First-principles data

## Li3BiSe3 [R3c]
DFT-LDA results
effective mass of electrons: 0.62 m₀

## ordered WSe1.75Te0.25 [Cm], +2.4% biaxial strain in the (100) plane, other dimensions held
GFN1-xTB (tight binding) results
remark: doubtful
effective mass of electrons: 0.68 m₀

## TlAlTe2 [I4/mcm]
r2SCAN meta-GGA results
effective mass of electrons: 0.38 m₀

## YGaAl4N6 [Cm], +4.5% biaxial strain in the (100) plane, other dimensions held
DFT (PBEsol) results
effective mass of electrons: 0.22 m₀

## tin(II) oxide [Cmc2_1], at 1 GPa
SCAN results
effective mass of electrons: 0.27 m₀

## ordered LuIn0.5Ga0.5O3 [P-6m2]
DFT (PBE) results
effective mass of electrons: 0.33 m₀

## ordered Sn0.5Ge0.5Se0.5Te0.5 [R3m], +1.12% shear strain between [0001] and [1-100]
r2SCAN meta-GGA results
effective mass of electrons: 0.20 m₀

## ordered CaZr0.5Ti0.5O3 [Pmm2]
DFT (PBEsol) results
effective mass of electrons: 0.82 m₀

## CuGaSSe [Cc], -2.4% biaxial strain in the (100) plane
DFT (PBE) results
effective mass of electrons: 0.08 m₀

## AlNbO4 [P-4m2]
DFT-LDA results
remark: doubtful
effective mass of electrons: 0.68 m₀

## Al3PAs2 [Imm2]
DFT (PBEsol) results
remark: doubtful
effective mass of electrons: 0.31 m₀

## silver aluminium oxide [R3m], at 4.5 GPa
PBE+D3(BJ) results
effective mass of electrons: 0.35 m₀